| Crystal | Space group | System | observed | Method | Remark | Result |
|---|---|---|---|---|---|---|
| Pd3Ni | I4/mmm | - | - | vdW-DF-cx | - | net magnetic moment μ 0.41 μ_B/atom |
| brookite TiO₂ | - | (010)-oriented surface, thickness t = 13.8 Å | TiO2 (brookite, Pbca): mean surface energy = 1 J/m² (calorimetry) | LDA | doubtful: it includes the strain energy of another functional's geometry | E_surf 1.21 J/m2 |
| cubic ScN | - | Re_Sc center, Re doping level: 12.5% | - | LDA (VWN) | - | mean density of states in a window of roughly ±0.4 eV centred on EF 0.258 states/eV per atom |
| monoclinic Y₂Se₃ | C2/c | (010)-oriented surface, thickness t = 18.0 Å | - | r2SCAN | - | E_surf 0.48 J/m2 |
| rhombohedral CoFe₅Mn₂ | R3m | Ni_Fe center (site 5 of 5), Ni doping level: 20% | - | r2SCAN | - | mean density of states in a window of roughly ±0.4 eV centred on EF 1.529 states/eV per atom |
| rhombohedral YSr₂AsO₆ | R3̄ | Ge_As center, site fraction 1/4 | - | HSE06 | doubtful: it includes the strain energy of another functional's geometry | substitution energy 1.79 eV |
| cubic Cu₄IrTa | F4̄3m | - | - | PBEsol | - | mean density of states in a window of roughly ±0.4 eV centred on EF 0.358 states/eV per atom |
| Mg4ZrNb3N8 | R-3m | - | - | r2SCAN | - | mean density of states in a window of roughly ±0.4 eV centred on EF 0.272 states/eV per atom |
| monoclinic ordered Mg₀.₆₂₅Zn₀.₃₇₅O | P2/m | Li_Mg center (site 2 of 3), site fraction 1/10 | - | PBEsol | doubtful: the moment doesn't fit the electron count, so bands are partly filled on this k-mesh | cell spin magnetic moment 0.507 μB; largest local magnetic moment (spin contribution) 0.059 μB |
| L21 AlCo₂Zr | - | Hf_Zr center, site fraction 1/8 | - | r2SCAN | - | mean density of states in a window of roughly ±0.4 eV centred on EF 0.417 states/eV per atom; degree of spin polarisation around EF 61.02 %; cell spin magnetic moment 8.002 μB; largest local magnetic moment (spin contribution) 0.798 μB |
| monoclinic SnGe₄O₉ | C2 | Snᵢ (q = 0) center, cell size N_atoms = 28 | - | DD-r²SCANH | - | theoretical energy separation between the highest filled and lowest empty states 1.209 eV |
| cubic MoVNb₂ | Fm3̄m | (110)-oriented surface, thickness t = 8.9 Å | - | BLYP | doubtful: it includes the strain energy of another functional's geometry | E_surf 1.89 J/m2 |
| tetragonal TiHfSb | P4/nmm | - | - | r2SCAN | - | mean density of states in a window of roughly ±0.4 eV centred on EF 0.591 states/eV per atom |
| triclinic Ga₄In₇Sr₃ | P1̄ | Hg_In center (5-fold site), site fraction 1/14 | - | HSE06 | - | mean density of states in a window of roughly ±0.4 eV centred on EF 0.323 states/eV per atom |
| CaSr₂I₆ | - | V_Ca (q = 0) center in a sheet, cell size N_atoms = 45 | - | r2SCAN | - | cell spin magnetic moment 2 μB; largest local magnetic moment (spin contribution) 0.416 μB |
| Hf3ZrC2S2 | P3m1 | neutral S-on-C antisite (next to 3 Hf and 3 Zr), 32-atom cell | - | r²SCAN-L | - | mean density of states in a window of roughly ±0.4 eV centred on EF 0.286 states/eV per atom |